First-principles data

gaseous ZnEt(NEtMe), name: ethyl(ethylmethylamido)zinc by ωB97X-D3(BJ) => Hirshfeld charge q(Zn) 0.48 e, ethyl ligand charge (Hirshfeld) -0.22 e, Hirshfeld fragment charge q(NEtMe) -0.27 e
gaseous Zn(OiPr)⁺, singlet, cation of: isopropoxozinc by ωB97X-D3(BJ) (remark: the ion is at best metastable) => Hirshfeld charge q(Zn) 0.97 e, Hirshfeld charge on the isopropoxide ligand 0.03 e